Simulation summary

isolated slab with 8 metal-atom layers built from bulk ferroelectric Pca21 Hf0.5Zr0.5O2 in the (011) orientation, polar axis c, Hf and Zr in alternate planes, at +1.5% biaxial strain, bare
functional: r²SCAN+rVV10
remark: not checked against measurements; it may have no barrier to the lower form; only metastable
cation interlayer distance d_1,2, counted from the positive polar face: 1.726 angstrom
cation interlayer distance d_2,3, counted from the positive polar face: 1.734 angstrom
cation interlayer distance d_3,4, counted from the positive polar face: 1.761 angstrom
cation interlayer distance d_4,5, counted from the positive polar face: 1.842 angstrom
cation interlayer distance d_5,6, counted from the positive polar face: 1.676 angstrom
cation interlayer distance d_6,7, counted from the positive polar face: 1.965 angstrom